First-principles data

r2SCAN predicts that LaFe<sub>4</sub>P<sub>2</sub> [P4<sub>2</sub>/mnm] has a magnetic moment of 1.5 μB/atom. r²SCAN+U gives KBaFeRhO<sub>6</sub> [F-43m] a magnetic moment of 0.0 μB/atom. r²SCAN+U predicts that Tl3CrF6 [Fm-3m] has a magnetic moment of 0.0 μB/atom. r2SCAN predicts that Nb<sub>2</sub>Ru<sub>3</sub>SnGe [R3m] has a magnetic moment of 0.0 μB/atom. PBEsol predicts that HoHg<sub>2</sub> [P-62m] (remark: 4f moments left out) has a magnetic moment of 0.0 μB/atom. r²SCAN+rVV10 predicts that In<sub>2</sub>ZrBr<sub>6</sub> [P-3] has a magnetic moment of 0.0 μB/atom. r2SCAN predicts that Ti<sub>2</sub>O (dititanium oxide) [Pbcn] has a magnetic moment of 0.0 μB/atom. r2SCAN predicts that LiBaNpN<sub>3</sub> [Cmcm] has a magnetic moment of 0.0 μB/atom. PBE predicts that Li2MnCl6 [P42/mnm] has a magnetic moment of 0.3 μB/atom. r2SCAN predicts that Ba<sub>2</sub>CeSnO<sub>6</sub> [I4/m] has a magnetic moment of 0.0 μB/atom. r²SCAN+rVV10 predicts that CuHgO<sub>2</sub> [P2<sub>1</sub>/c] has a magnetic moment of 0.0 μB/atom. r2SCAN gives ScMnSi [P-62m] a magnetic moment of 0.0 μB/atom. r2SCAN predicts that Rb<sub>2</sub>MnCrO<sub>4</sub> [Pc] has a magnetic moment of 0.4 μB/atom. r2SCAN gives Ca<sub>2</sub>Lu<sub>3</sub>Bi<sub>3</sub> [P6<sub>3</sub>/mcm] a magnetic moment of 0.0 μB/atom. PBE predicts that Ti<sub>2</sub>VB<sub>6</sub> [P6/mmm] has a magnetic moment of 0.0 μB/atom. r2SCAN predicts that CaEuF<sub>4</sub> [I4<sub>1</sub>/amd] has a magnetic moment of 1.2 μB/atom.